With HSE06 ΔSCF on r²SCAN+rVV10 geometries, we obtain for a surface Ga atom (bonded to 3 N, and to F of the adsorbate; 0.1 Å below the adsorbate-free surface's top heavy atom; Ga-N 1.83 to 1.93 Å, Ga-adsorbate F 2.04 Å) beside intact adsorbed SiF4 on bare GaN(10-10) (coverage 1.01 per nm²) (remark: its lab check passed, but had no case like this; partly dissociated, with a bond stretched by over 18%; its calibration, in a metal, may not carry over) a core-level Ga 2p3/2 binding energy (from the vacuum level of the adsorbate-free surface, calibrated to one measured line) of 1122.16 eV.
Calculations on a complex of an aluminum-for-silicon substitution and an oxygen vacancy (Al_Si–V_O) in α-quartz silica [P3₂21, no. 154] (total spin moment of 1 μB in the 0 charge state and 0 μB in the -1 charge state) with HISS (remark: one charge is never the lowest (negative U); from an extrapolated curve; such barriers missed their lab check, and real ones can be far lower) yield a classical capture barrier from the configuration-coordinate curves (hole capture at charge -1) of 1.46 eV.